Simulation summary

| Formula | Symmetry | Method | Resistivity at 300 K [μΩ cm] |
|---|---|---|---|
| Y3Mg2In | P4/mmm | r²SCAN | 40.9 |